1. C* on Al-terminated D023-ZrAl3(110), 1.47 nm² of surface per periodic cell: rev-vdW-DF2 (remark: the surface itself rearranges; lies above a mixture of thinner and denser layers in rev-vdW-DF2) Φ at 4.1 adsorbates per nm² 4.48 eV, Bader net charge per adsorbed species (mean) at 4.1/nm² -2.75 e, Φ at 6.1 adsorbates per nm² 4.33 eV